Calculated properties

Crystal; Space group; System; Theory; Remark; Result
monoclinic HfO2(001) on amorphous SiO2; -; "Si atom (bonded to 4 O at 1.60 to 1.65 Å; 3.5 Å from the defect's centre; 4.3 Å into the amorphous SiO2 from the other interface) at interstitial H (charge +1; 6.7 Å into the amorphous SiO2 from the interface) in a stack"; r2SCAN ΔSCF on HSE06 geometries; "atoms' shifts narrowly missed their lab check; one small model of the interface; the frozen core made Si's shifts 12% too large in test molecules"; core-level Si 2p binding-energy shift (relative to the same atom without the defect) 0.81 eV
film of Hf0.5Zr0.5O2 on SiO2-covered Si(001); -; "Si atom (bonded to 3 O at 1.69 to 1.78 Å and 1 Zr at 3.26 Å; 1.3 Å from the defect's centre; 0.7 Å into the amorphous SiO2 from the SiO2/Hf0.5Zr0.5O2 interface nearest the channel's lower face) at an O vacancy (charge 0; 0.1 Å into the amorphous Hf0.5Zr0.5O2 from the SiO2/Hf0.5Zr0.5O2 interface nearest the channel's lower face) in a stack"; HSE06 ΔSCF; "atoms' shifts narrowly missed their lab check; one small model of the interface; the frozen core made Si's shifts 12% too large in test molecules"; core-level Si 2p binding-energy shift (relative to the same atom without the defect) -1.20 eV
SiO2/Si(110) interface; -; "Si atom (bonded to 1 O at 1.72 Å, 1 H at 1.73 Å and 3 Si at 2.32 to 2.36 Å; bonded to the added H; 1.2 Å into the Si from the interface) at interstitial H (charge -1; 2.6 Å into the Si from the interface) in a stack"; r2SCAN ΔSCF on HSE06 geometries; "atoms' shifts narrowly missed their lab check; one small model of the interface; the frozen core made Si's shifts 12% too large in test molecules"; core-level Si 2p binding-energy shift (relative to the mean line inside the Si without the defect) -0.20 eV
GaN with SiO2 films on its polar faces; -; "Si atom (bonded to 4 O at 1.57 to 2.04 Å; 4.3 Å from the defect's centre; 2.5 Å into the amorphous SiO2 from the interface at the Ga face (0001) of GaN) at an O vacancy with added H (charge +3; 1.6 Å into the amorphous SiO2 from the interface at the Ga face (0001) of GaN) in a stack"; HSE06 ΔSCF; "atoms' shifts narrowly missed their lab check; one small model of the interface; atoms move off their sites; the passivant doesn't stay bonded at the defect; the frozen core made Si's shifts 12% too large in test molecules"; core-level Si 2p binding-energy shift (relative to the mean line inside the amorphous SiO2 without the defect) 1.94 eV
atomistic model 2 of the all-amorphous SiO2-on-InGaZnO4 stack; -; "Si atom (bonded to 3 O at 1.62 Å and 1 N at 1.67 Å; bonded to the added N; 3.2 Å into the amorphous SiO2 from the interface) at an O vacancy with added N (charge -1; 1.7 Å into the amorphous SiO2 from the interface) in a stack"; PBEsol ΔSCF on HSE06 geometries; "atoms' shifts narrowly missed their lab check; one small model of the interface; the frozen core made Si's shifts 12% too large in test molecules"; "core-level Si 2p binding-energy shift (relative to the same atom without the defect) -0.23 eV; initial-state part of the Si 2p shift (relative to the same atom without the defect) -0.13 eV; final-state (screening) part of the Si 2p shift (relative to the same atom without the defect) -0.10 eV"
nitrided SiO2 on the (0001) and (000-1) faces of 4H-SiC; -; "Si atom (bonded to 2 O at 1.64 to 1.66 Å, 1 C at 2.00 Å and 1 Si at 2.53 Å; 1.4 Å from the defect's centre; 1.3 Å into the amorphous SiO2 from the interface at the C face (000-1) of 4H-SiC) at an O vacancy (charge 0; 1.5 Å into the amorphous SiO2 from the interface at the C face (000-1) of 4H-SiC) in a stack"; r2SCAN ΔSCF on HSE06 geometries; "atoms' shifts narrowly missed their lab check; one small model of the interface; the frozen core made Si's shifts 12% too large in test molecules"; core-level Si 2p binding-energy shift (relative to the same atom without the defect) -0.73 eV
SiO2 on Si0.75Ge0.25(110) strained to Si; -; "Si atom (bonded to 2 O at 1.60 to 1.62 Å, 1 Cl at 2.03 Å and 1 Si at 2.32 Å; bonded to the added Cl; 1.3 Å into the amorphous SiO2 from the interface) at a Si dangling bond (backed by two O and one Si) with added Cl (charge 0; 1.8 Å into the amorphous SiO2 from the interface) in a stack"; PBEsol ΔSCF on HSE06 geometries; "atoms' shifts narrowly missed their lab check; one small model of the interface; the frozen core made Si's shifts 12% too large in test molecules"; "core-level Si 2p binding-energy shift (relative to the same atom without the defect) 0.57 eV; initial-state part of the Si 2p shift (relative to the same atom without the defect) 0.61 eV; final-state (screening) part of the Si 2p shift (relative to the same atom without the defect) -0.04 eV"
4H-silicon carbide; P63mc; Be-for-C substitution (BeC), 4H polytype, charge +2, on the C site with 4 Si at 1.89 Å, atom: Si with 3 C at 1.86 to 2.10 Å and 1 Be at 2.44 Å, 1.8 Å from the defect; r2SCAN ΔSCF; "such values missed their lab check; the frozen core may make Si's shifts 10 to 20% too large"; "core-level Si 2p binding-energy shift (relative to the same site in the perfect crystal) 0.59 eV; core-level Si 2p binding-energy shift (relative to the mean over Si's sites in the perfect crystal) 0.61 eV; initial-state part of the Si 2p shift (relative to the same site in the perfect crystal) 1.07 eV; final-state (screening) part of the Si 2p shift (relative to the same site in the perfect crystal) -0.48 eV"
amorphous ZrO2 on amorphous SiO2; -; "Si atom (bonded to 1 H at 1.44 Å and 3 O at 1.60 to 1.64 Å; bonded to the added H; 3.0 Å into the amorphous SiO2 from the interface) at interstitial H (charge -1; 2.5 Å into the amorphous SiO2 from the interface) in a stack"; r2SCAN ΔSCF on HSE06 geometries; "atoms' shifts narrowly missed their lab check; one small model of the interface; the frozen core made Si's shifts 12% too large in test molecules; not converged with the cell's size"; core-level Si 2p binding-energy shift (relative to the mean line inside the amorphous SiO2 without the defect) -1.06 eV
Si4O5N2/Si(001) interface; -; "Si atom (bonded to 1 P at 2.26 Å and 3 Si at 2.36 to 2.39 Å; bonded to the added P; 2.1 Å into the Si from the interface) at a Si dangling bond (backed by three Si, a centre of the Pb family) with P in place of the Si (charge 0; 0.9 Å into the Si from the interface) in a stack"; PBEsol ΔSCF on HSE06 geometries; "atoms' shifts narrowly missed their lab check; one small model of the interface; the frozen core made Si's shifts 12% too large in test molecules"; "core-level Si 2p binding-energy shift (relative to the mean line inside the Si without the defect) 0.34 eV; initial-state part of the Si 2p shift (relative to the mean line inside the Si without the defect) 0.25 eV; final-state (screening) part of the Si 2p shift (relative to the mean line inside the Si without the defect) 0.09 eV"
GaN with Si3N4 films on its polar faces; -; "Si atom (bonded to 4 N at 1.70 to 1.78 Å; 3.4 Å from the defect's centre; 3.2 Å into the amorphous Si3N4 from the interface at the N face (000-1) of GaN) at an N vacancy (charge +1; 4.0 Å into the amorphous Si3N4 from the interface at the N face (000-1) of GaN) in a stack"; PBEsol ΔSCF on HSE06 geometries; "atoms' shifts narrowly missed their lab check; one small model of the interface; the frozen core made Si's shifts 12% too large in test molecules"; "core-level Si 2p binding-energy shift (relative to the mean line inside the amorphous Si3N4 without the defect) 0.33 eV; initial-state part of the Si 2p shift (relative to the mean line inside the amorphous Si3N4 without the defect) 0.45 eV; final-state (screening) part of the Si 2p shift (relative to the mean line inside the amorphous Si3N4 without the defect) -0.12 eV"
film of HfO2 on SiO2-covered Si(001); -; "Si atom (bonded to 1 O at 1.62 Å and 3 Si at 2.32 to 2.35 Å; bonded to the added O; 4.7 Å into the Si from the Si/SiO2 interface at the channel's upper face) at interstitial O (charge 0; 3.5 Å into the Si from the Si/SiO2 interface at the channel's upper face) in a stack"; PBEsol ΔSCF on HSE06 geometries; "atoms' shifts narrowly missed their lab check; one small model of the interface; the frozen core made Si's shifts 12% too large in test molecules"; "core-level Si 2p binding-energy shift (relative to the mean line inside the Si without the defect) 0.60 eV; initial-state part of the Si 2p shift (relative to the mean line inside the Si without the defect) 0.30 eV; final-state (screening) part of the Si 2p shift (relative to the mean line inside the Si without the defect) 0.30 eV"